We ran r2SCAN+rVV10 on the reaction Ge-S + NH3 → Ge-NH2 + H-S of one molecule with one Ge-S bond in GeS2 (amorphous) (at the TS for cleavage of one typical Ge–S bond (length 2.21 Å, Ge–S–Ge angle 99°, Ge center bound to 4 S, departing S to 2 Ge)) (remark: a learned potential made the glass) and found that its Bader effective charge of the Ge being attacked is 1.55 e, its leaving S Bader charge is -0.56 e, its net Bader charge on the reacting molecule's N is -1.29 e and its q_Bader(transferred H) is 0.28 e.

When the reaction Ge-Se + HCl → Ge-Cl + H-Se of one molecule with one Ge-Se bond in amorphous GeSe2 (at one 2.5 Å bond picked for a low transition state, with the attacked Ge bonded to 3 Se, and the leaving Se to 2 Ge at an angle of 93° to the bond, at the transition state) is calculated with r2SCAN+rVV10 (remark: a learned potential made the glass), the Bader effective charge of the Ge being attacked is 0.75 e, the leaving Se Bader charge is -0.53 e, the net Bader charge on the reacting molecule's Cl is -0.48 e and the q_Bader(transferred H) is 0.32 e.

We ran r2SCAN+rVV10 on the reaction Ge-Ge + H2O → Ge-OH + H-Ge of one molecule with one Ge-Ge bond in GeSe (amorphous) (at one 2.5 Å bond picked as typical, with the attacked Ge bonded to 2 Se and 2 Ge, and the leaving Ge to 2 Se and 2 Ge at angles of 92°, 99° and 144° to the bond, before the molecule comes) (remark: a learned potential made the glass) and found that its Bader effective charge of the Ge being attacked is 0.54 e and its leaving Ge Bader charge is 0.50 e.

When the reaction Ge-O + NH3 → Ge-NH2 + H-O of one molecule with one Ge-O bond in GeO2 (amorphous) (at one 1.76 Å bond picked as typical, with the attacked Ge bonded to O at 1.76, O at 1.76, O at 1.76 and O at 1.77 Å, and the leaving O to 2 Ge at an angle of 126° to the bond, with the molecule beside it, before it reacts) is calculated with r2SCAN+rVV10 (remark: a learned potential made the glass; other bonds change too), the Bader effective charge of the Ge being attacked is 2.49 e, the leaving O Bader charge is -1.30 e, the net Bader charge on the reacting molecule's N is -1.28 e and the q_Bader(transferred H) is 0.48 e.